the study of a defect (r2SCAN, against HSE06's band edges) run on GaAl3P4 (space group P-43m), Fe on Al's site finished: defect's formation energy in mid-gap, under the growth that favours it = 1.58 eV
the study of a defect (r2SCAN+rVV10, against HSE06's band edges) run on tetragonal AgIn3As2Te2 (space group P-4m2), F interstitial defect (F_i) finished: defect's formation energy in mid-gap, under the growth that favours it = 0.53 eV, interstitial's formation energy in mid-gap, from its element = -3.01 eV
the study of a defect (r2SCAN+rVV10, against HSE06's band edges) run on tetragonal Cu2InAlTe4 (space group I-4), Tl-on-Al substitution (TlAl) finished: defect's formation energy in mid-gap, under the growth that favours it = 0.41 eV
the study of a defect (r2SCAN, against HSE06's band edges) run on InAlN2 (space group Pmc21), interstitial Co finished: defect's formation energy in mid-gap, under the growth that favours it = 2.92 eV, interstitial's formation energy in mid-gap, from its element = 2.87 eV
the study of a defect (r2SCAN, against HSE06's band edges) run on monoclinic Bi2(SeO3)3 (space group P21/c), Mg-on-Bi substitution (MgBi) finished: defect's formation energy in mid-gap, under the growth that favours it = 0.62 eV
the study of a defect (r2SCAN, against HSE06's band edges) run on monoclinic NdIO5 (space group C2/c), Zr-on-Nd substitution (ZrNd) finished: defect's formation energy in mid-gap, under the growth that favours it = 1.05 eV, defect's formation energy in mid-gap on its cheapest site, under the growth that favours it = 1.05 eV
the study of a defect (r2SCAN, against HSE06's band edges) run on skutterudite CoAs3, Zn interstitial defect (Zn_i) finished: defect's formation energy in mid-gap, under the growth that favours it = 1.20 eV, interstitial's formation energy in mid-gap, from its element = 1.04 eV
the study of a defect (r2SCAN, against HSE06's band edges) run on tetragonal Ag6SiO4(SO4) (space group I41/amd), Be interstitial defect (Be_i) finished: defect's formation energy in mid-gap, under the growth that favours it = 3.81 eV, interstitial's formation energy in mid-gap, from its element = -1.71 eV
the study of a defect (r2SCAN, against HSE06's band edges) run on 2H-SiC (space group P63mc), Co on Si's site finished: defect's formation energy in mid-gap, under the growth that favours it = 3.94 eV
the study of a defect (r2SCAN, against HSE06's band edges) run on γ-Y2Si2O7 (space group P21/c), Cl interstitial defect (Cl_i) finished: defect's formation energy in mid-gap, under the growth that favours it = 2.39 eV, interstitial's formation energy in mid-gap, from its element = 1.19 eV
the study of a defect (r2SCAN, against HSE06's band edges) run on orthorhombic FeTe2, Ni-on-Fe substitution (NiFe) finished: defect's formation energy in mid-gap, under the growth that favours it = 0.38 eV
the study of a defect (r2SCAN, against HSE06's band edges) run on rhombohedral CaMgTi2O6 (space group R3), Zn interstitial defect (Zn_i) finished: defect's formation energy in mid-gap, under the growth that favours it = 0.17 eV, interstitial's formation energy in mid-gap, from its element = 0.17 eV
the study of a defect (r2SCAN, against HSE06's band edges) run on orthorhombic Sr2SnO4 (space group Cmce), Mn interstitial defect (Mn_i) finished: defect's formation energy in mid-gap, under the growth that favours it = 1.41 eV, interstitial's formation energy in mid-gap, from its element = 0.34 eV
the study of a defect (r2SCAN+rVV10, against HSE06's band edges, with one trapped carrier's self-interaction removed) run on tetragonal Sr4Bi2O (space group I4mm), Sb-on-Sr substitution (SbSr) finished: defect's formation energy in mid-gap, under the growth that favours it = 1.81 eV, defect's formation energy in mid-gap on its cheapest site, under the growth that favours it = 1.80 eV
the study of a defect (r2SCAN+rVV10, against HSE06's band edges) run on trigonal InGeSe3 (space group P-31m), Fe interstitial defect (Fe_i) finished: defect's formation energy in mid-gap, under the growth that favours it = 0.44 eV, interstitial's formation energy in mid-gap, from its element = 0.28 eV
the study of a defect (r2SCAN, against HSE06's band edges, with one trapped carrier's self-interaction removed) run on cubic Sc2O3 (space group Ia-3), Sc vacancy finished: defect's formation energy in mid-gap, under the growth that favours it = 2.12 eV